Calculated properties

formula, space group, method, result
CdGe3Se4, "R-3m, #166", r²SCAN+rVV10, calculated Eg^dir 0.59 eV
GaNb3O9, "Pmc2_1, #26", hybrid DFT (HSE06), calculated Eg^dir 4.12 eV; calculated band gap including spin-orbit coupling 4.09 eV; crystal density 5.22 g cm⁻³; E_compound − E_competing phases 102 meV atom⁻¹
Rb3Y4Cu6O4I13, "Pmma, #51", hybrid DFT (HSE06), calculated Eg^dir 3.41 eV; calculated band gap including spin-orbit coupling 3.23 eV
BiCuTe2, Pnma, r²SCAN+D4, calculated Eg^dir 0.73 eV
K2TaNbTe4, P-6m2, hybrid DFT (HSE06), calculated Eg^dir 0.91 eV; calculated band gap including spin-orbit coupling 0.63 eV
ZnBe3Se4, "I-42m, #121", hybrid DFT (HSE06), calculated Eg^dir 3.53 eV; calculated band gap including spin-orbit coupling 3.38 eV
Li2Sn2TeSe2, "R-3m, #166", r²SCAN+rVV10, calculated Eg^dir 0.91 eV
Mg2Ge3O8, "C2/m, #12", hybrid DFT (HSE06), calculated Eg^dir 5.66 eV; crystal density 4.89 g cm⁻³; E_compound − E_competing phases 31 meV atom⁻¹
Cd2O(OH)F, "R-3m, #166", HSE06+D3, calculated Eg^dir 2.41 eV; calculated band gap including spin-orbit coupling 2.39 eV; crystal density 6.48 g cm⁻³; E_compound − E_competing phases 88 meV atom⁻¹
CuReO4, Cmcm, hybrid DFT (HSE06), calculated Eg^dir 1.87 eV; calculated band gap including spin-orbit coupling 1.78 eV
NaLiS, "P4/nmm, #129", hybrid DFT (HSE06), calculated Eg^dir 4.21 eV
K2Ca(SO4)2, "R-3m, #166", hybrid DFT (HSE06), calculated Eg^dir 7.93 eV